DFT results

Crystal, Theory, Remark, "lg(kf/s⁻¹) at 200 °C, site-normalised, unit coverages", "lg(kf/s⁻¹) at 300 °C, site-normalised, unit coverages", "lg(kf/s⁻¹) at 400 °C, site-normalised, unit coverages", "log10 kb (s⁻¹ per site, unit coverages) at 300 °C"
the reaction CH2NC(CH3)NC* + O* → CHNC(CH3)NC* + OH* on Ru(0001), harmonic transition-state theory on r²SCAN+rVV10//rev-vdW-DF2, the same calculation in rev-vdW-DF2 missed its lab check on barriers, -1.1, 1.4, 3.1, 4.4
elementary step MoOCl₄* + B* → MoOCl₃* + BCl* on Mo(321), harmonic transition-state theory on r²SCAN+rVV10//rev-vdW-DF2, "the same calculation in rev-vdW-DF2 missed its lab check on barriers; a much lower path may exist; only an estimate, as no saddle converged; further bonds break past the saddle", -6.8, -3.4, -1.0, -11.7